| Crystal | Symmetry | Case | Method | Remark | VBM depth below vacuum [eV] |
|---|---|---|---|---|---|
| Ag2Cu2TeO6 | C2/m | (010) surface, ending in AgCuO2 over TeO2, from the bulk band edges | r²SCAN | - | 5.52 |
| AlMgLa₃SrO₈ (100) surface | Amm2 | terminated by half a layer of O over SrLaAlO₂, from the bulk band edges | HSE06 | - | 6.48 |
| SnPtS (120) surface | Pca2₁ | terminated by Pt over Sn₂S₂, from the bulk band edges | HSE06 | - | 5.43 |
| monoclinic PrAl₃B₄O₁₂ (11-1) surface | - | terminated by 2 O over O, Al, O and B₃O₂, from the bulk band edges | HSE06 | 4f levels left out | 8.34 |
| zinc-blende BeS (110) surface | - | terminated by BeS over BeS, from the bulk band edges | r²SCAN | - | 6.71 |
| InBiO₄ (110) surface | P2/c | terminated by 2 O over BiIn, from the bulk band edges | HSE06 | - | 8.46 |
| PbZrO4 | I41/a | (001) surface, ending in 2 O over PbZr, from the bulk band edges | HSE06 | - | 8.04 |
| CaFe4O6 | Cmcm | (001) surface, ending in O over Fe, from the bulk band edges | HSE06 | - | 5.45 |